Simulation summary

When Sr<sub>4</sub>PdSe<sub>3</sub> in Cmcm is calculated with r2SCAN+rVV10, the shear modulus is 27 GPa and the Young's modulus is 67 GPa.

We ran r2SCAN+rVV10 on Pt<sub>12</sub>AlSn<sub>8</sub>Sb<sub>3</sub>Te<sub>12</sub> in P1 and found that its shear modulus is 57 GPa and its Young's modulus is 146 GPa.

When Co<sub>15</sub>IrPt<sub>56</sub> in C2/m is calculated with r²SCAN, the shear modulus is 96 GPa and the Young's modulus is 255 GPa.

We ran r2SCAN+rVV10 on BaPtAl in R-3m and found that its shear modulus is 7 GPa and its Young's modulus is 19 GPa.

In experiments on CoSb3 (phase not stated), the Young's modulus is 148 GPa (polycrystal, sample may contain pores or other defects). In experiments on CoSb3 (skutterudite, Im-3), the shear modulus is 57 GPa (298 K, 95% dense). When cobalt triantimonide in Pnnm is calculated with r²SCAN, the shear modulus is 38 GPa and the Young's modulus is 96 GPa.

We ran r²SCAN on GdZr<sub>6</sub>NbO<sub>16</sub> in P1 and found that its shear modulus is 65 GPa and its Young's modulus is 170 GPa.

We ran r2SCAN+rVV10 on C8P4N12S8 in P-1 and found that its shear modulus is 4 GPa and its Young's modulus is 12 GPa.

When Mo<sub>3</sub>GaSi<sub>5</sub> in Fmm2 is calculated with r²SCAN, the shear modulus is 158 GPa and the Young's modulus is 379 GPa.